{"formula": "reaction RhCp(CO)* → Rh(CO)* + (Cp)* on Rh(111)", "xc": "r2SCAN+rVV10//rev-vdW-DF2", "remark": "this method puts whole depositions too far uphill; the slab's lower magnetic state isn't used", "reaction energy (each species adsorbed separately) [eV]": -0.05}
{"formula": "InAl7N8", "sg": "No. 8", "case": "As_N, chemically ordered alloy, 2a site, 4 Al neighbors, mean bond length 1.94 Å", "xc": "DD-RSH-CAM", "distance from the As atom to its nearest neighbour, Al (charge 0) [Å]": 2.29, "displacement of the As atom from the lattice site (charge 0) [Å]": 0.10}
{"formula": "α-cristobalite SiO2(101) with single silanols (one OH per surface Si) at 4.9 per nm²", "case": "reaction Zn-O-H* + Hf(NMe2)4 → Zn-O-Hf(NMe2)3* + HNMe2 (next cycle's ligand exchange; following O-H* + ZnMe2 → O-ZnMe* + CH4 and then O-ZnMe* + H2O → O-Zn(OH)* + CH4; the grafted Zn is bonded to one O and one OH of the surface), 1.63 nm² supercell", "xc": "RPBE//r2SCAN+rVV10", "remark": "not checked against measurements", "adsorption energy before reaction (negative if bound) [eV]": -0.20, "reaction energy (from the separated reactants to the separated products) [eV]": -0.91, "reaction energy (from the separated reactants to the adsorbed products, before desorption) [eV]": -1.11, "desorption energy of the gaseous product [eV]": 0.20}
{"formula": "electron-impact fragmentation of Hf(O)H2 gas into the cation HfH2⁺ and the atomic anion O⁻", "xc": "B2GP-PLYP-D3(BJ)//ωB97X-D3(BJ)", "remark": "not checked against measurements", "thermochemical threshold energy at 0 K [eV]": 13.63}
{"formula": "NH3 adsorbed on GaN(0001), with H on three in four of the top Ga atoms", "case": "intact molecule, surface coverage 0.95 nm^-2", "xc": "RPBE-D3//r2SCAN+rVV10", "remark": "not checked against measurements; the slab has an unscreened polarization field", "adsorption energy (negative if bound) [eV]": -1.73}
{"formula": "an adlayer of CH3O on Al-terminated Al3Ti(110)", "case": "1.4 nm² cell", "xc": "r2SCAN+rVV10//rev-vdW-DF2", "remark": "not checked against measurements; the surface itself rearranges", "mean formation energy per adsorbate (8.6 per nm², against CH4(g), H2O(g) and H2(g)) [eV]": -0.19, "mean formation energy per adsorbate (10.0 per nm², against CH4(g), H2O(g) and H2(g)) [eV]": -0.17}
{"formula": "AcBbA BcCaB → AcBbA CaAbC sliding pathway of bilayer α-In2Se3 with its four-coordinate sides face to face", "case": "2 GPa pressure applied perpendicular to the layers, first letter is the lowest site, anion sites in capitals", "xc": "rev-vdW-DF2", "remark": "not checked against measurements; a layer's own planes slip at some shifts, so it may keep its form only by symmetry", "lattice constant (fixed at the lone layer's) [Å]": 4.057, "change in the electrostatic potential step (vacuum above minus below) [mV]": 32.6, "switchable 2D polarization (half the magnitude of the change in the vertical dipole per area) [pC/m]": 0.144}
{"formula": "melt-quenched amorphous InGaZnO4 (quench rate 270 K/ps)", "case": "O atom (bonded to 1 In and 3 Zn; to 1 In and 2 Zn without the defect; 2.60 Å from the defect) at interstitial H (charge -1; as a hydroxyl; nearest metals Ga at 2.5 Å, In at 2.7 Å, Zn at 3.0 Å, In at 3.4 Å and In at 3.5 Å)", "xc": "HSE06 on r2SCAN geometries", "remark": "such values missed their lab check; a learned potential made the glass; it may ionize in a larger cell; metals trap two of the electrons, and in HSE06 such forms are almost never as stable as charge +1", "quadrupole coupling C_Q of ¹⁷O [MHz]": 3.59}